compound	symmetry	theory	result
Ti2NbBi	P4/mmm	r²SCAN+rVV10	spectral width of the hyperbolic region 0.00 eV; metric chroma (C*) 3; CIELAB lightness 79; CIELAB red–green component -2; colour coordinate b* 3; minimum principal-axis plasma energy ħω_p,min 3.46 eV
HfPd2Cd	Fm-3m	r2SCAN meta-GGA	spectral width of the hyperbolic region 0.00 eV; metric chroma (C*) 11; CIELAB lightness 62; CIELAB red–green component 7; colour coordinate b* -7; minimum principal-axis plasma energy ħω_p,min 5.68 eV
Hf3Ni2Si3	No. 63	r2SCAN meta-GGA	spectral width of the hyperbolic region 0.00 eV; metric chroma (C*) 3; CIELAB lightness 75; CIELAB red–green component -1; colour coordinate b* 3; minimum principal-axis plasma energy ħω_p,min 2.74 eV
Li8Pb3	No. 166	r²SCAN+rVV10	spectral width of the hyperbolic region 0.00 eV; metric chroma (C*) 21; CIELAB lightness 65; CIELAB red–green component 16; colour coordinate b* -14; minimum principal-axis plasma energy ħω_p,min 2.84 eV
NpBi3	No. 221	r2SCAN meta-GGA	spectral width of the hyperbolic region 0.00 eV; metric chroma (C*) 2; CIELAB lightness 85; CIELAB red–green component -1; colour coordinate b* 2; minimum principal-axis plasma energy ħω_p,min 5.59 eV
D0a TiCu3	-	r2SCAN meta-GGA	spectral width of the hyperbolic region 0.00 eV; metric chroma (C*) 5; CIELAB lightness 76; CIELAB red–green component 2; colour coordinate b* 5; minimum principal-axis plasma energy ħω_p,min 3.18 eV
Sc4SiS2	No. 63	r2SCAN meta-GGA	spectral width of the hyperbolic region 0.00 eV; metric chroma (C*) 2; CIELAB lightness 69.4; CIELAB red–green component -2; colour coordinate b* -1; minimum principal-axis plasma energy ħω_p,min 1.97 eV
ScMg2Sn	No. 123	r²SCAN+rVV10	spectral width of the hyperbolic region 0.00 eV; metric chroma (C*) 2; CIELAB lightness 77.2; CIELAB red–green component -1; colour coordinate b* -2; minimum principal-axis plasma energy ħω_p,min 4.35 eV
Sb2S	P-3m1	r²SCAN+D4	spectral width of the hyperbolic region 0.00 eV; metric chroma (C*) 2; CIELAB lightness 79; CIELAB red–green component -1; colour coordinate b* -1; solar-weighted absorptance of a planar surface 51 %
Co3Ni5	No. 65	r2SCAN meta-GGA	spectral width of the hyperbolic region 0.00 eV; metric chroma (C*) 0.0; CIELAB lightness 85; CIELAB red–green component 0.00; colour coordinate b* 0.0; minimum principal-axis plasma energy ħω_p,min 6.69 eV
TiPt4Zn3	No. 51	r2SCAN meta-GGA	spectral width of the hyperbolic region 0.00 eV; metric chroma (C*) 0.0; CIELAB lightness 78; CIELAB red–green component 0.00; colour coordinate b* 0.0; minimum principal-axis plasma energy ħω_p,min 3.52 eV
In2Ta3S6	R32	r2SCAN meta-GGA	spectral width of the hyperbolic region 0.36 eV; metric chroma (C*) 13; CIELAB lightness 62.2; CIELAB red–green component 7; colour coordinate b* -11; minimum principal-axis plasma energy ħω_p,min 0.54 eV
Cu2HgGeTe4	No. 82	r2SCAN meta-GGA	spectral width of the hyperbolic region 0.00 eV; metric chroma (C*) 7; CIELAB lightness 67.9; CIELAB red–green component -3; colour coordinate b* 6; solar-weighted absorptance of a planar surface 63 %
Ni3Pt2B2	C2/c	r2SCAN meta-GGA	spectral width of the hyperbolic region 0.00 eV; metric chroma (C*) 7; CIELAB lightness 79; CIELAB red–green component 1; colour coordinate b* 7; minimum principal-axis plasma energy ħω_p,min 2.95 eV
Ca3Pd4Ge4	No. 71	r2SCAN meta-GGA	spectral width of the hyperbolic region 0.00 eV; metric chroma (C*) 4; CIELAB lightness 74.4; CIELAB red–green component 0.00; colour coordinate b* 4; minimum principal-axis plasma energy ħω_p,min 2.64 eV
La3Mg7Ir4	No. 12	r2SCAN meta-GGA	spectral width of the hyperbolic region 0.00 eV; metric chroma (C*) 1; CIELAB lightness 79; CIELAB red–green component 1; colour coordinate b* 1; minimum principal-axis plasma energy ħω_p,min 2.53 eV
ZrSb	No. 63	r2SCAN meta-GGA	spectral width of the hyperbolic region 0.00 eV; metric chroma (C*) 3; CIELAB lightness 75; CIELAB red–green component 0.00; colour coordinate b* 3; minimum principal-axis plasma energy ħω_p,min 2.11 eV
Lu2Mo2C3	No. 12	r2SCAN meta-GGA	spectral width of the hyperbolic region 0.00 eV; metric chroma (C*) 3; CIELAB lightness 73; CIELAB red–green component -1; colour coordinate b* 3.1; minimum principal-axis plasma energy ħω_p,min 2.13 eV
GaSn2Bi	No. 160	r²SCAN+rVV10	spectral width of the hyperbolic region 0.00 eV; metric chroma (C*) 8; CIELAB lightness 70; CIELAB red–green component 3; colour coordinate b* -8; solar-weighted absorptance of a planar surface 53 %
Hf2CN	No. 166	r2SCAN meta-GGA	spectral width of the hyperbolic region 0.00 eV; metric chroma (C*) 33; CIELAB lightness 64; CIELAB red–green component 20; colour coordinate b* 27; minimum principal-axis plasma energy ħω_p,min 6.72 eV
1T-TaTe2	No. 164	r2SCAN meta-GGA	spectral width of the hyperbolic region 0.00 eV; metric chroma (C*) 5; CIELAB lightness 64; CIELAB red–green component 5; colour coordinate b* 3; minimum principal-axis plasma energy ħω_p,min 2.71 eV
Pt5CdP	No. 123	r2SCAN meta-GGA	spectral width of the hyperbolic region 0.00 eV; metric chroma (C*) 2; CIELAB lightness 83; CIELAB red–green component -1; colour coordinate b* 1; minimum principal-axis plasma energy ħω_p,min 4.29 eV
TaNb2Au	No. 131	r2SCAN meta-GGA	spectral width of the hyperbolic region 0.00 eV; metric chroma (C*) 0.5; CIELAB lightness 84; CIELAB red–green component 0.00; colour coordinate b* 1; minimum principal-axis plasma energy ħω_p,min 3.64 eV
HfTiB4	No. 191	r2SCAN meta-GGA	spectral width of the hyperbolic region 0.00 eV; metric chroma (C*) 4; CIELAB lightness 78.5; CIELAB red–green component -1; colour coordinate b* 4; minimum principal-axis plasma energy ħω_p,min 3.73 eV
Th4AlGe	No. 97	r²SCAN+rVV10	spectral width of the hyperbolic region 0.00 eV; metric chroma (C*) 2; CIELAB lightness 86; CIELAB red–green component 0.00; colour coordinate b* -1; minimum principal-axis plasma energy ħω_p,min 3.64 eV
Ca5Au3	I4/mcm	r²SCAN+rVV10	spectral width of the hyperbolic region 0.00 eV; metric chroma (C*) 4; CIELAB lightness 88; CIELAB red–green component -2; colour coordinate b* 3; minimum principal-axis plasma energy ħω_p,min 2.91 eV
ScZrNi2Sn2	No. 160	r2SCAN meta-GGA	spectral width of the hyperbolic region 0.00 eV; metric chroma (C*) 7; CIELAB lightness 71; CIELAB red–green component 4; colour coordinate b* -5; minimum principal-axis plasma energy ħω_p,min 2.19 eV
Pd6Te	No. 166	r2SCAN meta-GGA	spectral width of the hyperbolic region 0.00 eV; metric chroma (C*) 4; CIELAB lightness 81; CIELAB red–green component 2; colour coordinate b* 4; minimum principal-axis plasma energy ħω_p,min 3.91 eV
Fe5Pt	No. 65	r2SCAN meta-GGA	spectral width of the hyperbolic region 0.00 eV; metric chroma (C*) 5; CIELAB lightness 80; CIELAB red–green component 1; colour coordinate b* 5; minimum principal-axis plasma energy ħω_p,min 6.14 eV
Ti6CN	P-31c	r2SCAN meta-GGA	spectral width of the hyperbolic region 0.00 eV; metric chroma (C*) 5; CIELAB lightness 77; CIELAB red–green component 1; colour coordinate b* 5; minimum principal-axis plasma energy ħω_p,min 1.67 eV
CaAu2	No. 74	r²SCAN+rVV10	spectral width of the hyperbolic region 0.00 eV; metric chroma (C*) 7; CIELAB lightness 79; CIELAB red–green component -7; colour coordinate b* 1; minimum principal-axis plasma energy ħω_p,min 4.68 eV
PrIrSb	Pnma	r2SCAN meta-GGA	spectral width of the hyperbolic region 0.00 eV; metric chroma (C*) 3; CIELAB lightness 69.8; CIELAB red–green component 3; colour coordinate b* -1; minimum principal-axis plasma energy ħω_p,min 2.69 eV